Computed values

V7TaN8 (space group Fmm2, No. 42) was studied in LAK, where its near-Fermi-level density of states (DOS, window half-width ≈ 0.4 eV) equals 0.126 states/eV per atom. Within DFT-PBEsol, VWO4 (space group Cmmm, No. 65) (no spin) is found to have a near-Fermi-level density of states (DOS, window half-width ≈ 0.4 eV) of 0.616 states/eV per atom. Within DFT-PBEsol, PtMn3As (space group P-4m2, No. 115) is found to have a near-Fermi-level density of states (DOS, window half-width ≈ 0.4 eV) of 0.767 states/eV per atom. Within DFT-PBEsol, Al7CuCo4Rh2 (space group Amm2, No. 38) is found to have a near-Fermi-level density of states (DOS, window half-width ≈ 0.4 eV) of 0.444 states/eV per atom. Co5Pd4Fe2Mn (space group Pmm2, No. 25) was studied in DFT (LDA), where its near-Fermi-level density of states (DOS, window half-width ≈ 0.4 eV) equals 1.093 states/eV per atom, its spin polarisation near the Fermi level equals -30.80 % and its highest spin moment of any atom equals 3.570 μ_B. W3VS7Se (space group P3m1) (+2% biaxial strain in the (0001) plane) was studied in DFT-PBE, where its near-Fermi-level density of states (DOS, window half-width ≈ 0.4 eV) equals 0.160 states/eV per atom, its spin polarisation near the Fermi level equals -31.58 % and its highest spin moment of any atom equals 0.989 μ_B. AlMo4C3 (space group P63/mmc, No. 194) (on the lattice of Nb4AlC3) was studied in DFT (LDA), where its near-Fermi-level density of states (DOS, window half-width ≈ 0.4 eV) equals 0.660 states/eV per atom. Within rSCAN, ReMoWSe9 (space group P3m1) (remark: doubtful) is found to have a near-Fermi-level density of states (DOS, window half-width ≈ 0.4 eV) of 0.627 states/eV per atom. Within DFT (LDA), ordered ZrS0.75Se1.25 (space group P3m1, No. 156) (remark: doubtful) is found to have a near-Fermi-level density of states (DOS, window half-width ≈ 0.4 eV) of 0.308 states/eV per atom. ZnSn2CuO4 (space group P4/nmm, No. 129) was studied in rVV10 (remark: doubtful), where its near-Fermi-level density of states (DOS, window half-width ≈ 0.4 eV) equals 0.197 states/eV per atom and its spin polarisation near the Fermi level equals -5.63 %. W3TaS4Se4 (space group P3m1, No. 156) (-1% uniaxial strain along [1-100]) was studied in GFN1-xTB (tight binding), where its near-Fermi-level density of states (DOS, window half-width ≈ 0.4 eV) equals 0.262 states/eV per atom, its energy relative to the unstrained structure equals 0.965 meV atom⁻¹ and its axial stress under uniaxial loading (tensile positive) equals -1.755 GPa. VTaN2 (space group P-6, No. 174) (at 1.5 GPa) was studied in DFT-r2SCAN, where its near-Fermi-level density of states (DOS, window half-width ≈ 0.4 eV) equals 0.223 states/eV per atom. Within DFT-r2SCAN, Cu2Mg3O4Cl2 (space group I4/mmm, No. 139) (at 3 GPa) is found to have a near-Fermi-level density of states (DOS, window half-width ≈ 0.4 eV) of 0.140 states/eV per atom. In the lab, CrSb (B8_1 (NiAs type), P63/mmc) shows an ordered moment of 2.7 μB (for Cr, given as 2S, below Neel point, neutron diffraction). CrSb (space group P63/mmc, No. 194) (started as wurtzite) was studied in AM05, where its near-Fermi-level density of states (DOS, window half-width ≈ 0.4 eV) equals 0.535 states/eV per atom, its spin polarisation near the Fermi level equals 72.32 % and its highest spin moment of any atom equals 3.374 μ_B. Within DFT-PBE, PdCoSi4 (space group R-3m, No. 166) is found to have a near-Fermi-level density of states (DOS, window half-width ≈ 0.4 eV) of 0.228 states/eV per atom. Within DFT-PBE, Pt5Pd4Fe2Mn (space group Pmm2, No. 25) (+1% uniaxial strain along [010]) is found to have a near-Fermi-level density of states (DOS, window half-width ≈ 0.4 eV) of 0.859 states/eV per atom, a spin polarisation near the Fermi level of -21.94 % and a highest spin moment of any atom of 3.905 μ_B.